Calculated properties

DFT-r2SCAN gives ScRu2IrC (#123) a field gradient Vzz (Ir) of -9.79 ×10²¹ V/m², a field gradient's asymmetry (Ir) of 0.00, a quadrupole coupling size (Ir) of 193 MHz and a highest NQR line (Ir) of 96.5 MHz.
DFT-r2SCAN predicts that Sc4AuCSb (#63) has a field gradient Vzz (Au) of 38.3 ×10²¹ V/m², a field gradient's asymmetry (Au) of 0.39, a quadrupole coupling size (Au) of 506 MHz and a highest NQR line (Au) of 260 MHz.
DFT-r2SCAN gives CaAuIn4 (#51) a field gradient Vzz (Au) of 21.1 ×10²¹ V/m² and a field gradient's asymmetry (Au) of 0.69.
DFT-r2SCAN gives Ba8PdAu2N (Cmmm) a field gradient Vzz (Au) of 5.40 ×10²¹ V/m², a field gradient's asymmetry (Au) of 0.48, a quadrupole coupling size (Au) of 71.4 MHz and a highest NQR line (Au) of 37.1 MHz.
DFT-r2SCAN gives MoPd2Pt (#139) a field gradient Vzz (Pt) of -9.81 ×10²¹ V/m² and a field gradient's asymmetry (Pt) of 0.00.
DFT-r2SCAN gives ScPtGe (#186) a field gradient Vzz (Pt) of 14.1 ×10²¹ V/m² and a field gradient's asymmetry (Pt) of 0.00.
DFT-r2SCAN predicts that Sr2AuAl6Si4 (#166) has a field gradient Vzz (Au) of -6.94 ×10²¹ V/m² and a field gradient's asymmetry (Au) of 0.00.
DFT-r2SCAN gives CaAu2Ge2 (I4/mmm) a field gradient Vzz (Au) of -3.64 ×10²¹ V/m² and a field gradient's asymmetry (Au) of 0.00.